Calculated properties

Task: estimate the RPBE//r2SCAN+rVV10 result for the reaction Hf(MeCp)2Me2 → Hf(MeCp)Me2* + MeCp* (Hf(MeCp)2Me2 = dimethylbis(methylcyclopentadienyl)hafnium) on bare (110) face of molybdenum (1.12 nm² cell) (remark: r2SCAN+rVV10 missed its lab check on barriers; a higher saddle may lie on the way; crowded by its periodic images; the saddle covers only part of the step; the saddle may be that of another motion).
Answer: ETS relative to the separated reactants 1.07 eV and largest barrier from a minimum on the path itself 0.21 eV

Task: estimate the optB88-vdW//r2SCAN+rVV10 result for the reaction AlCl3 → AlCl2* + Cl* at a full inhibitor layer of butanethiol (bound by BuSH → C4H9S* + ½ H2; 6.1 per nm²) on bare (110) face of tungsten (1.48 nm² cell) (remark: not checked against measurements; the inhibitors move aside, over an unknown barrier; the top may be a constrained point on the way into the layer).
Answer: ETS relative to the separated reactants 2.53 eV

Q: What does optB88-vdW//r2SCAN+rVV10 give for the reaction O-H* + RuCpEt(CO)2 → O-Ru(C5H5)(CO)2* + C2H6 (RuCpEt(CO)2 = dicarbonyl(cyclopentadienyl)(ethyl)ruthenium) at a full inhibitor layer of acetic acid (bound by AcOH + OH* → C2H3O2* + H2O; 3.4 per nm²) on a-SiO2 with a surface OH coverage of 4.1 per nm² (1.45 nm² cell) (remark: not checked against measurements; a spectator ligand has slipped on or left its metal; one patch of a glass that a learned potential made; the slab has a lower form)?
A: The reaction energy to the adsorbed products, relative to the separated reactants is 0.19 eV.

Task: estimate the transition-state theory on optB88-vdW//r2SCAN+rVV10 result for the reaction O-[C3H9Si]* + Hf(NMe2)4 → O-Hf(NMe2)3* + [C3H9Si]NMe2 (Hf(NMe2)4 = tetrakis(dimethylamido)hafnium) at a full inhibitor layer of (dimethylamino)trimethylsilane (bound by SiMe3(NMe2) + H* → SiC3H9* + C2H7N; 3.4 per nm²) on OH/H-terminated Si(100)-(2×1) (one of each per dimer, all OH on the same side of the dimer row) (1.18 nm² cell, gas at 10 Pa) (remark: not checked against measurements; from a constrained structure, not a true saddle; with estimated vibrations).
Answer: Arrhenius activation energy referenced to the adsorbed state at 250 °C 4.50 eV, log10 of the rate constant from the adsorbed state in s⁻¹ at 250 °C -33.4 and decadic logarithm of the reaction probability per incident molecule at 250 °C -45.9

Q: What does transition-state theory on optB88-vdW//r2SCAN+rVV10 give for the reaction C11H19O2* + H2O → Hthd + OH* at a full inhibitor layer of 2,2,6,6-tetramethyl-3,5-heptanedione (enol) (bound by Hthd + OH* → C11H19O2* + H2O; 1.7 per nm²) on a-HfO2 with a surface OH coverage of 6.7 per nm² (1.19 nm² cell, gas at 10 Pa) (remark: r2SCAN+rVV10 missed its lab check on layers' densities and losses; crowded by its periodic images; one patch of a glass that a learned potential made)?
A: The Arrhenius activation energy referenced to the adsorbed state at 250 °C is 1.88 eV, the log10 of the rate constant from the adsorbed state in s⁻¹ at 250 °C is -5.0, the common logarithm of the rate coefficient for the reverse process (per second) at 250 °C is 12.3 and the decadic logarithm of the reaction probability per incident molecule at 250 °C is -12.1.

Task: estimate the transition-state theory on r2SCAN+rVV10 result for the reaction Ru(tmm)(CO)3 → C7H5O3Ru* + H* (by C-H scission; Ru(tmm)(CO)3 = tricarbonyl(trimethylenemethane)ruthenium) at a full inhibitor layer of benzenethiol (bound by PhSH → C6H5S* + ½ H2; 1.9 per nm²) on bare Ru(0001) (1.57 nm² cell, gas at 10 Pa) (remark: not checked against measurements; the inhibitors move aside, over an unknown barrier; the top may be a constrained point on the way into the layer; with estimated vibrations).
Answer: Arrhenius activation energy referenced to the adsorbed state at 250 °C 1.04 eV, base-10 logarithm of the Arrhenius A factor for reaction from the adsorbed precursor state in s⁻¹ at 250 °C 12.5, log10 of the rate constant from the adsorbed state in s⁻¹ at 250 °C 2.4, common logarithm of the rate coefficient for the reverse process (per second) at 250 °C 4.0 and decadic logarithm of the reaction probability per incident molecule at 250 °C -10.1

Q: What does rev-vdW-DF2//r2SCAN+rVV10 give for the reaction O-[C6H11]* + HfCl4 → O-HfCl3* + [C6H11]Cl at a full inhibitor layer of 3-hexyne (bound by hexyne + H* → C6H11*; 3.1 per nm²), less one molecule per cell, on TiN(111), with a full layer of O in the places of the next N, and H on one O in three (1.62 nm² cell) (remark: not checked against measurements; from a constrained structure, not a true saddle)?
A: The ETS relative to the separated reactants is 3.33 eV and the activation barrier relative to the adsorbed state is 3.79 eV.

Task: estimate the HSE06-D3(BJ)//r2SCAN+rVV10 result for H2O adsorbed on a full inhibitor layer of ethanol (bound by EtOH + OH* → C2H5O* + H2O; 5.6 per nm²) on Cu2O(100) surface bearing 5.6 bridging OH groups per nm², representing the native oxide of copper (1.43 nm² cell) (remark: r2SCAN+rVV10 missed its lab check on layers' densities and losses).
Answer: E_ads of the molecule (negative = bound) -0.10 eV

Task: estimate the r2SCAN+rVV10 result for bis(ethylbenzene)molybdenum adsorbed on bare amorphous Al2O3 (1.11 nm² cell) (remark: crowded by its periodic images; includes a rearrangement of the surface; one patch of a glass that a learned potential made).
Answer: E_ads of the molecule (negative = bound) -1.73 eV

Task: estimate the transition-state theory on rev-vdW-DF2//r2SCAN+rVV10 result for the reaction Ru(tmm)(CO)3 → C7H5O3Ru* + H* (by C-H scission; Ru(tmm)(CO)3 = tricarbonyl(trimethylenemethane)ruthenium) on bare (110) face of copper (1.08 nm² cell, gas at 10 Pa) (remark: this method missed its lab check on sticking probabilities; a higher saddle may lie on the way; the adsorbed molecule has a nearly broken bond; with estimated vibrations).
Answer: Arrhenius activation energy referenced to the adsorbed state at 250 °C 1.04 eV and log10 of the rate constant from the adsorbed state in s⁻¹ at 250 °C 3.6

Task: estimate the transition-state theory on r2SCAN+rVV10 result for H2O adsorbed on a full inhibitor layer of acetic acid (bound by AcOH → C2H3O2* + ½ H2; 7.2 per nm²) on bare (111) face of platinum (1.67 nm² cell, gas at 10 Pa) (remark: this method missed its lab check on layers' densities and losses; includes a rearrangement of the surface).
Answer: base-10 logarithm of the equilibrium fractional coverage of the intact adsorbate at 250 °C, without reactions -5.8

Q: What does transition-state theory on r2SCAN+rVV10 give for the reaction CoCp(CO)2 → Co(C5H5)(CO)* + CO* (CoCp(CO)2 = dicarbonyl(cyclopentadienyl)cobalt) at a full inhibitor layer of (dimethylamino)trimethylsilane (bound by SiMe3(NMe2) → SiC5H14N* + ½ H2; 2.0 per nm²), less one molecule per cell, on bare (0001) face of cobalt (1.47 nm² cell, gas at 10 Pa) (remark: not checked against measurements; with estimated vibrations)?
A: The Arrhenius activation energy referenced to the adsorbed state at 250 °C is 0.13 eV, the base-10 logarithm of the Arrhenius A factor for reaction from the adsorbed precursor state in s⁻¹ at 250 °C is 13.1, the log10 of the rate constant from the adsorbed state in s⁻¹ at 250 °C is 11.9, the common logarithm of the rate coefficient for the reverse process (per second) at 250 °C is 8.7 and the log10(r_fwd / s⁻¹) per site at 250 °C, reverse reaction neglected is 4.2.

Task: estimate the rev-vdW-DF2//r2SCAN+rVV10 result for the reaction O-[C3H9Si]* + MoO2Cl2 → O-MoO2Cl* + [C3H9Si]Cl at a full inhibitor layer of (dimethylamino)trimethylsilane (bound by SiMe3(NMe2) + H* → SiC3H9* + C2H7N; 2.3 per nm²) on hydroxylated rutile SnO2(110), with 4.7 terminal OH and 4.7 bridging OH per nm² (1.29 nm² cell) (remark: not checked against measurements; sensitive to the slab's thickness).
Answer: reaction energy to the adsorbed products, relative to the separated reactants -0.12 eV and energy of the separated products relative to the separated reactants 0.20 eV

Q: What does rev-vdW-DF2//r2SCAN+rVV10 give for the reaction MoO2Cl* + H2 → MoHO2* + HCl on wurtzite CoO(0001) with 5.7 bridging OH per nm² (a model of cobalt's native oxide), carrying the product of MoO2Cl2 → MoO2Cl* + Cl* (1.40 nm² cell) (remark: not checked against measurements; this method nearly closes the oxide's gap)?
A: The activation barrier relative to the adsorbed state is 1.27 eV, the ETS relative to the separated reactants is 1.21 eV, the reaction energy to the adsorbed products, relative to the separated reactants is 1.08 eV, the energy of the separated products relative to the separated reactants is 1.27 eV and the energy cost of desorbing the volatile by-product is 0.19 eV.

Q: What does optB88-vdW//r2SCAN+rVV10 give for the reaction RuCpEt(CO)2 → Ru(C5H5)Et(CO)* + CO* (RuCpEt(CO)2 = dicarbonyl(cyclopentadienyl)(ethyl)ruthenium) on disordered RuO2 layer on Ru(0001), with 3.8 OH per nm² (a model of ruthenium's native oxide) (1.57 nm² cell) (remark: not checked against measurements; its electronic state is in doubt; one patch of a glass that a learned potential made)?
A: The reaction energy to the adsorbed products, relative to the separated reactants is -0.63 eV.

Q: What does r2SCAN+rVV10 give for H2O adsorbed on a full inhibitor layer of acetylacetone (enol) (bound by Hacac → C5H7O2* + H*; 2.6 per nm²) on bare C54-phase TiSi2(001) (1.57 nm² cell) (remark: includes a rearrangement of the surface; the slab has a lower form)?
A: The Δμ per cell on adsorption (positive for positive end outward) is -0.01 e Å, the ΔΦ is 0.01 eV, the zero-point energy correction to the adsorption energy is 0.08 eV and the adsorption entropy ΔS_ads at 250 °C and 1 bar, harmonic approximation is -161 J/(mol K).